CuSbS2O8 (space group Pm) was studied in GGA-PBEsol, where its a-axis lattice constant equals 4.755 angstrom, its lattice parameter b equals 6.650 angstrom, its c-axis lattice parameter equals 4.947 angstrom, its density equals 4.055 g cm⁻³, its mean nearest-neighbour distance equals 1.578 angstrom and its lattice angle β of the conventional cell equals 98.82 °.
Within DFT-LDA, WReS4 (space group P-6m2) (remark: doubtful: it includes the strain energy of another functional's geometry) is found to have a heat of formation of -0.73 eV per atom.